PBEsol+U+SOC predicts that AlLaPdZn2 (space group Imm2, no. 44) has a N(E) within ~0.2 eV of E_F of 0.677 states/eV per atom.